Simulation summary

| formula | symmetry | theory | volume [Å³/atom] |
|---|---|---|---|
| Y3LuSi4 | Cm | optPBE-vdW | 21 |
| BaCu2P2 | I4/mmm | MACE-MPA-0 (machine-learned potential) | 20 |
| CsBiSSe | R3m | PBEsol | 31 |
| Sr2Pd4As3 | I-4m2 | r²SCAN | 21 |